DFT results

Within r²SCAN, Pt2Cu4Al [C2/m] (remark: doubtful: it includes the strain energy of another functional's geometry) is found to have an E_f of -0.32 eV atom⁻¹. InGa5P3As3 [Pmm2] was studied in SCAN (remark: doubtful: it includes the strain energy of another functional's geometry), where its E_f equals -0.40 eV atom⁻¹. Within BEEF-vdW, V4CoNi3Si4 [Pmm2] (remark: doubtful: it includes the strain energy of another functional's geometry) is found to have an E_f of -0.15 eV atom⁻¹. Within GGA-PBEsol, Ni1 Pd1 Pt2 Sc4 [R3̄m] is found to have an E_f of -0.97 eV atom⁻¹. Within optPBE-vdW, C2 Ga2 Mn1 V3 [P3̄m1] (P-3m1 order with 0% unlike pairs) (remark: doubtful: it includes the strain energy of another functional's geometry) is found to have an E_f of -0.46 eV atom⁻¹. Au3 Co4 Cu1 Ni2 Pt6 [P1] was studied in HSE (remark: doubtful: it includes the strain energy of another functional's geometry), where its E_f equals -0.19 eV atom⁻¹. Within GGA-PBEsol, C1 Mn2 [Pnnm] is found to have an E_f of -0.11 eV atom⁻¹. Within GGA-PBEsol, Mg4ZnS4Se [R3m] is found to have an E_f of -1.26 eV atom⁻¹. Within MACE-MPA-0 (machine-learned potential), Co5 Cu1 Mo1 Ta1 [P4/mmm] is found to have an E_f of -0.04 eV atom⁻¹. Ge1 In1 Pt6 [Fmmm] was studied in r²SCAN, where its E_f equals -0.17 eV atom⁻¹. Within r²SCAN-L, Te4 V1 W1 [Cm] (remark: doubtful: it includes the strain energy of another functional's geometry) is found to have an E_f of -0.21 eV atom⁻¹. VHfTaS6 [R3] was studied in rev-vdW-DF2, where its E_f equals -1.28 eV atom⁻¹. Within LDA, Cu4 Ge1 S8 Si1 Zn2 [Amm2] (remark: doubtful: it includes the strain energy of another functional's geometry) is found to have an E_f of -0.61 eV atom⁻¹. Ca1 Pb2 S1 Sn1 Te3 [Pm] was studied in LDA (remark: doubtful: it includes the strain energy of another functional's geometry), where its E_f equals -0.68 eV atom⁻¹. PtC [R-3m] was studied in rev-vdW-DF2, where its E_f equals 1.09 eV atom⁻¹. Within r²SCAN+D3(BJ), In3B5N5P3 [P3m1] is found to have an E_f of 0.27 eV atom⁻¹. C4 Hf2 Sc1 V1 [P2/m] was studied in BEEF-vdW, where its E_f equals -0.68 eV atom⁻¹. Within SevenNet-0 (machine-learned potential), La5Si2O12 [C2/m] is found to have an E_f of -3.13 eV atom⁻¹. SrAl2ZrO6 [R32] was studied in LDA, where its E_f equals -3.47 eV atom⁻¹. Within BEEF-vdW, Br5 Cs2 Mo1 O1 [I4mm] (remark: doubtful: it includes the strain energy of another functional's geometry) is found to have an E_f of -1.56 eV atom⁻¹. Ag2 Ge1 Mg1 Te4 [P1] was studied in PBEsol+D3 (remark: doubtful: it includes the strain energy of another functional's geometry), where its E_f equals -0.16 eV atom⁻¹. Ga3 Pd2 [P6₃/mmc] was studied in optB88-vdW (remark: doubtful: it includes the strain energy of another functional's geometry), where its E_f equals -0.43 eV atom⁻¹. Within AM05, Ge5 Si2 Sn7 [Cm] (remark: doubtful: it includes the strain energy of another functional's geometry) is found to have an E_f of 0.06 eV atom⁻¹. Within SCAN+rVV10, Mo2 Se2 Te4 V1 [P3m1] (remark: doubtful: it includes the strain energy of another functional's geometry) is found to have an E_f of -0.42 eV atom⁻¹.